DFT results

Within EAM (force field), Ta2W (space group P4/nmm) is found to have a V/N of 17 Å^3/atom. Within r2SCAN, ordered Na0.5Li0.5AlTe2 (space group I-4, No. 82) is found to have a V/N of 32 Å^3/atom. Cu3 Ti1 (space group P4/mmm, No. 123) was studied in BEEF-vdW, where its V/N equals 13 Å^3/atom. ordered In0.2Al0.8P (space group R3m, No. 160) was studied in PBEsol, where its V/N equals 21 Å^3/atom. Be1 Pb1 Sb4 Sn1 Zn1 (space group I-4, No. 82) was studied in PBEsol, where its V/N equals 30 Å^3/atom. Within vdW-DF-cx, As4 Ga3 In3 Sb2 (space group P3m1, No. 156) is found to have a V/N of 28 Å^3/atom. Nb4 Ta3 (space group I4/mmm, No. 139) ((110)-plane biaxial strain: +0.75%) was studied in r2SCAN+D3(BJ), where its V/N equals 18 Å^3/atom. ordered Hf0.5Ti0.5SiO4 (space group I-4m2, No. 119) was studied in PET-OMat-S+D3(BJ) (machine-learned potential), where its V/N equals 10 Å^3/atom.